DFT results

| compound | symmetry | case | method | result |
|---|---|---|---|---|
| RhAlI6 | C2 | - | DFT (LDA) | mh* (harmonic average over directions) 1.147 m_0; shear modulus (VRH average) 13.42 GPa; Young's modulus (Voigt–Reuss–Hill average) 33.54 GPa; polycrystalline Poisson's ratio ν (Hill average) 0.250 |
| CdZn2S2Se | C222 | - | HISS | computed band gap 2.40 eV |
| MgSc2Ru | P4/mmm | lattice fixed to that of MgSc2Zr | DFT (LDA) | lowest Γ-point phonon frequency excluding acoustic modes (imaginary reported as negative) 97.35 cm^-1 |
| GaPS2Se2 | P1 | - | hybrid DFT (HSE06) | computed band gap 2.85 eV |